Simulation summary

| Formula | Space group | Theory | Bulk modulus [GPa] |
|---|---|---|---|
| RbLi5Nb6O12 | #147 | DFT-r2SCAN | 105 |
| Th3Tl5 | #63 | r2SCAN+rVV10 | 81 |
| TaIrSi | #62 | DFT-r2SCAN | 279 |
| BaCaZn | #63 | DFT-r2SCAN | 16 |
| LiCaZnSiC6 | P-3m1 | DFT-r2SCAN | 116 |
| K2ZnGeO4 | Pca21 | DFT-r2SCAN | 62 |
| ZnInSbTe | #160 | r2SCAN+rVV10 | 47 |
| Ni2Pd4AgAu3 | #12 | r2SCAN+rVV10 | 170 |
| CaTiF5 | #15 | r2SCAN+U+rVV10 | 77 |
| Zr4N5 | #87 | DFT-r2SCAN | 211 |
| NdMg12 | #139 | DFT-r2SCAN | 41 |
| KZnP | P63/mmc | r2SCAN+rVV10 | 44 |